According to r2SCAN, Y₂RuSi₂ (space group C2/m) has a volume of 19.8 A^3/atom.
At the r2SCAN+rVV10 level, MnOF (space group P2₁/c) shows a calculated energy band gap of 1.14 eV.
According to r2SCAN, Y2Au3Si (space group Cm) has a D_calc of 10.71 g cm⁻³, a signed distance to the hull of all other phases (positive above) of 21 meV per atom, a cohesive energy E_c of 4.76 eV/atom and an electronic DOS g(E_F) of 0.34 per eV per atom.
According to PBE, SiPN₃ (space group Cc) has a volume of 11.5 A^3/atom.